According to Stillinger-Weber (force field), CdHgSe2 [P3m1] has an atomic volume of 27.9 Å^3/atom. According to SevenNet-l3i5 (machine-learned potential), orthorhombic TiNbO4 [Cmmm] has an atomic volume of 11.5 Å^3/atom. At the revPBE level, orthorhombic La2YScO6 [Amm2] shows an atomic volume of 15.6 Å^3/atom. According to GGA-PBE, tetragonal K2Ag2SeTe [P4mm] has an atomic volume of 29.4 Å^3/atom.